- BeP2 [C2/c]: HSE06 theoretical minimum direct band gap 1.65 eV
- InPaO4 [P2/c]: r²SCANh theoretical minimum direct band gap 4.56 eV, mass per unit volume 8.91 g/cm³